[DFT-PBEsol] La-Y-Rh-In compound LaYRh2In4 in C2/m, #12, at 3 GPa: density of states within about 0.4 eV of the Fermi energy = 0.502 states/eV per atom